Calculated properties

Crystal	Symmetry	Theory	Result
La3Ni	P21/m	r2SCAN meta-GGA	magnetic moment at the Ni site 0.04 μ_B
Cl₈Na₂NpPb	P2/m, no. 10	r2SCAN+U	magnetic moment at the Np site 2.88 μ_B
Br₆InPu₂	P3̄1m, no. 162	r2SCAN+U	magnetic moment at the Pu site 5.21 μ_B
B₂InO₆Sr	R3̄, no. 148	r2SCAN meta-GGA	magnetic moment at the O site 0.11 μ_B
Ca₂NiPd₃	R3̄m, no. 166	r2SCAN meta-GGA	magnetic moment at the Ni site 0.24 μ_B; magnetic moment at the Pd site 0.03 μ_B
CoMnRb₂Se₄	Fddd, no. 70	r2SCAN+rVV10	magnetic moment at the Co site 2.41 μ_B; magnetic moment at the Mn site -3.40 μ_B; magnetic moment at the Se site 0.17 μ_B
F₆UY	Fm3̄m, no. 225	r2SCAN+U	magnetic moment at the U site 2.50 μ_B
C₃₆H₃₄CoN₂O₆	P1̄, no. 2	r2SCAN+rVV10	magnetic moment at the Co site 2.57 μ_B
F₈K₃Mo	C2/c, no. 15	r2SCAN+U	magnetic moment at the Mo site 0.61 μ_B
CuC₅O₂N₂H₃Br	Pmc2₁, no. 26	r2SCAN+rVV10	magnetic moment at the Cu site 0.62 μ_B; magnetic moment at the O site 0.05 μ_B; magnetic moment at the N site 0.05 μ_B; magnetic moment at the Br site 0.10 μ_B
CoINaO₆	P312, no. 149	r2SCAN meta-GGA	magnetic moment at the Co site 0.74 μ_B
Ga₂PtTi	Cmcm, no. 63	r2SCAN meta-GGA	magnetic moment at the Ti site 0.44 μ_B
lithium chromate(V) (Li₃CrO₄)	Pc, no. 7	r2SCAN+U	magnetic moment at the Cr site 0.79 μ_B
Cr₂MnO₈Sb	Cmmm, no. 65	r2SCAN+U	magnetic moment at the Mn site -2.47 μ_B; magnetic moment at the Cr site 2.14 μ_B
PaOAt2	R3m	r2SCAN+rVV10	magnetic moment at the Pa site 0.66 μ_B
Ba₃O₉Ru₂	R3̄c, no. 167	r2SCAN meta-GGA	magnetic moment at the Ru site 0.94 μ_B